Simulation summary

Formula; Symmetry; Method; Remark; Result
ZrSnO3; P4mm, no. 99; PBEsol; doubtful: it includes the strain energy of another functional's geometry; enthalpy of formation -2.5 eV atom⁻¹
SnTiPb2O6; P4/mmm, no. 123; mBJ; -; calculated direct band gap 2.459 eV